At the PBEsol level, defect chalcopyrite mercury gallium sulfide (I-4, #82) (uniaxial strain ∥ [001]: +2%) shows a directional harmonic mean hole mass ⟨1/m_h*⟩⁻¹ of 0.376 m₀, an energy difference ΔE with respect to the unstrained lattice of 0.903 meV per atom and an applied uniaxial stress (σ > 0 for tension) of 0.717 GPa.
According to LDA, a nanosheet of Ge2SeSn2Te3 (in-plane strain: +0.8%, biaxial) (remark: doubtful) has a valence band maximum below the vacuum level of 4.29 eV.